* β-elemental tin (I4_1/amd), Al_Sn defect, 12.5% Al-doped: PBEsol density of states within about 0.4 eV of the Fermi energy 0.499 states/eV per atom
* MgCu2-type Al2Sc: r2SCAN+SOC (remark: doubtful) density of states within about 0.4 eV of the Fermi energy 0.500 states/eV per atom
* NbO6RuSr2 (I4/m), v_Sr^{0} defect, supercell size: 30 atoms: PBEsol density of states within about 0.4 eV of the Fermi energy 0.311 states/eV per atom, near-EF spin polarization -46.12 %, total magnetization of the cell 4.947 μB, largest on-site spin moment 1.180 μB
* MoNbTe8W2 (Pm): LDA density of states within about 0.4 eV of the Fermi energy 0.332 states/eV per atom
* S2SeSn2Te (P3m1), at a (0001) biaxial strain of -0.75%, indices referred to the ordered structure's axes: LDA density of states within about 0.4 eV of the Fermi energy 0.290 states/eV per atom
* W3MoSi8 (P2/m), In substituting for Si (site 1 of 4), 12.5% In: PBEsol density of states within about 0.4 eV of the Fermi energy 0.244 states/eV per atom
* PtSi2Ti (Pm), Si_Pt^{0} defect (next to 6 Si and 4 Ti), supercell size: 32 atoms: PBE density of states within about 0.4 eV of the Fermi energy 0.596 states/eV per atom
* ordered Mg1.5Zn0.5In (P-62m), B_i^{0} defect, supercell size: 36 atoms: r2SCAN density of states within about 0.4 eV of the Fermi energy 0.368 states/eV per atom